r2SCAN gives Pt2Si [I4/mmm] a magnetic moment of 0.0 μB per atom. r²SCAN+rVV10 gives elpasolite Cs$_2$LiYBr$_6$ a magnetic moment of 0.0 μB per atom. PBEsol predicts that NaLiS [P4/nmm] has a magnetic moment of 0.0 μB per atom. r2SCAN predicts that Hf$_2$InC MAX phase [P6$_3$/mmc] has a magnetic moment of 0.0 μB per atom. r²SCAN+rVV10 gives Cs$_2$LiScI$_6$ [Fm-3m] a magnetic moment of 0.0 μB per atom. r2SCAN predicts that BeAlB [F-43m] has a magnetic moment of 0.0 μB per atom. r2SCAN gives NaZnAs [P4/nmm] a magnetic moment of 0.0 μB per atom. r2SCAN gives Ti3InN [Pm-3m] a magnetic moment of 0.0 μB per atom.